DFT results

## CuLaMgP2 in P3m1, No. 156
GGA-PBEsol results
electron effective mass: 0.47 m_e

## Pt3Hf2S7Se3, neutral Se-site vacancy (site 1 of 3) in a sheet, supercell size: 30 atoms
HSE results
remark: doubtful
electron affinity: 4.57 eV

## Ta3Mo in Pmma, (100) surface, 6.9 Å film
vdW-DF-cx results
remark: doubtful: it includes the strain energy of another functional's geometry
surface energy: 3.12 J/m2

## Ni2IrSb6 in P-31m, No. 162
MACE-MPA-0 (machine-learned potential) results
formation energy: -0.21 eV/atom

## AlZn2PdPt2Ti3 in Amm2, No. 38, (010)-oriented surface, 12.8 Å slab
HSE results
remark: doubtful: it includes the strain energy of another functional's geometry
surface energy: 2.25 J/m2

## Ta2O5 in C2/m
r²SCAN results
remark: doubtful: it relaxed to a cell whose proportions differ from the given one's by over 8%
bulk modulus: 69 GPa

## In4Ni3 in C2/m, No. 12, (110)-oriented surface, 3.9 Å slab
r²SCAN results
work function: 3.84 eV

## Al2Cu3Pt2 in R3m, No. 160, (11-20)-oriented surface, 4.1 Å slab
LDA results
density of states within about 0.2 eV of the Fermi level: 0.661 states/eV per atom

## AlGa5N3P3 in Cm, No. 8, neutral Ga-site vacancy (next to 4 P), supercell size: 36 atoms
HSE results
calculated gap between filled and empty levels: 0.000 eV

## MgY2Ga2 in P4/mbm, neutral Mg vacancy, 30-atom cell, from the pure elements
HSE results
remark: doubtful: it includes the strain energy of another functional's geometry
formation energy: 2.14 eV

## Zn6HgCdTe3Se5 in Cm, No. 8
AM05 results
remark: doubtful: it includes the strain energy of another functional's geometry
energy of mixing from CdHgZn6Te8 and CdHgZn6Se8 in the Cm structure: 22.52 meV/atom

## FeSi in Pm-3m, Ni substituting for Fe, 1 in 16
r²SCAN results
substitution energy: 0.51 eV

## Zr6HfSc in Amm2, No. 38
r²SCAN results
lattice constant a: 5.124 Å
lattice constant b: 6.501 Å
lattice constant c: 11.24 Å

## LiIrF6 in R-3
HSE results
largest spin moment on one atom: 1.391 μB

## AgScTe2O8 in Cmmm, No. 65, (010)-oriented surface, 10.7 Å slab
r²SCAN results
mean distance to the nearest neighbour: 1.976 Å
distance between the film's outermost nuclei: 9.772 Å
shortest distance between two atoms: 1.859 Å

## VMgO3 in Cmcm, No. 63
HSE results
largest spin moment on one atom: 0.713 μB

## La3FeC3 in Cmcm, (001) surface, 10.9 Å film
HSE results
calculated band gap: 0.00 eV

## Sc3Rh2In3 in P-62m, (10-10) surface, 19.2 Å film
HISS results
remark: doubtful: it includes the strain energy of another functional's geometry
surface energy: 1.53 J/m2

## BaZnSi in P63/mmc, Ga substituting for Si, 12.5% Ga
r²SCAN results
density of states within about 0.4 eV of the Fermi level: 0.394 states/eV per atom

## orthorhombic CuSrO2, Na atom occupying a Sr lattice site, on 1 of 8 sublattice sites
GGA-PBEsol results
substitution energy: 2.96 eV

## CdAt2 in R-3m, No. 166
LDA results
remark: doubtful
hole mass (harmonic mean over directions): 0.748 m_e

## NbTl2CsTeSe3 in Cm, No. 8
LDA results
remark: doubtful: it includes the strain energy of another functional's geometry
energy of mixing from CsTl2NbTe4 and CsTl2NbSe4 in the I-42m structure: -5.662 meV/atom

## MnSbTe in P3m1, No. 156, 2D sheet, 2-layer
rVV10 results
density of states within about 0.2 eV of the Fermi level: 0.541 states/eV per atom
spin polarisation near the Fermi level: -0.36 %
largest spin moment on one atom: 3.047 μB

## W4Ta5 in I4/mmm, No. 139
PET-OMAD-S (machine-learned potential) results
volume: 16.7 Å³/atom